Q: What does HSE06 give for Ge(Zr)–Ta(Zr) in monoclinic ZrO₂ (most favourable atomic arrangement for each defect charge) (remark: its two charges lie on unlike sites or axes; not checked against measurements)?
A: The ε(+1/-1) − E_v is 3.68 eV, the pressure coefficient of the (+1/-1) transition level relative to the valence band maximum is 34 meV/GPa and the pressure coefficient of the depth of the (+1/-1) charge transition level below the conduction band edge is -38 meV/GPa.

Q: What does r2SCAN give for C(O)–Sn(Hf) in monoclinic HfO₂ (O site in a shell of 3 Hf, mean radius 2.08 Å, charge states +2 and +1 with net moments of 0 μB and 1 μB respectively, the +2 state being metastable) (remark: one charge is never the lowest (negative U); this method missed its lab check)?
A: The ε(+2/+1) − E_v is 1.52 eV and the E_c − ε(+2/+1) is 3.06 eV.